First-principles data

Formula & Symmetry & Functional & Calculated VBM–CBM gap [eV] \\
\hline
Sr₄ZnRe₂O₁₂ & R3̄m, no. 166 & GW (G0W0@r²SCAN) & 3.7 \\